{"compound": "m-ZrO2", "system": "La–Ti defect pair (La_{Zr}–Ti_{Zr})", "method": "HSE", "remark": "the host may rearrange around La_Zr–Ti_Zr(+2); the host may rearrange around La_Zr(+1)", "pairing energy (La_{Zr}^{+1} + Ti_{Zr}^{+1} ⇌ (La_{Zr}–Ti_{Zr})^{+2}, > 0 is attractive) [eV]": 0.47}
{"compound": "Tm6ReO12(21-34) slab", "space_group": "R-3", "system": "terminated by O (out of Tm6ReO12) over Tm6ReO11 (out of Tm6ReO12) and Tm6ReO12, from the bulk band edges", "method": "HSE", "remark": "4f levels left out", "E_vac − E_VBM [eV]": 5.1}
{"compound": "Cu2CdSnTeSe3", "space_group": "Cm", "system": "Pr substituting for Cd", "method": "HSE", "remark": "4f levels left out", "E(+1/0) - E_VBM [eV]": 0.60, "E_CBM - E(+1/0) [eV]": 0.00}
{"compound": "MgNb2O6", "space_group": "Pbcn", "system": "Li substituting for Mg, optimal growth conditions for forming the defect", "method": "r2SCAN with HSE06 band edges", "defect formation energy at the valence band maximum (q = -1) [eV]": 3.10}
{"compound": "CdZn4Se5(001) slab", "space_group": "I-4m2", "system": "terminated by half a layer of Zn over Se and Cd, from the bulk band edges", "method": "HSE", "E_vac − E_VBM [eV]": 5.9}
{"compound": "CsGdSiS4(001) slab", "space_group": "P2_12_12_1", "system": "terminated by Cs over S", "method": "r2SCAN+rVV10", "perpendicular relaxation of the outermost cesium atoms away from the slab's central plane [Å]": -0.18}
{"compound": "HfO2", "space_group": "Pca2_1", "system": "Al–La defect pair (Al_{Hf}–La_{Hf})", "method": "HSE", "remark": "the host may rearrange around Al_Hf–La_Hf(0)", "pairing energy (neutral pair from neutral constituents, > 0 is attractive) [eV]": 1.61}
{"compound": "MgVO2(10-110) slab", "space_group": "R-3m", "system": "terminated by O over MgV", "method": "r2SCAN+U", "surface energy per unit area [J/m^2]": 2.1}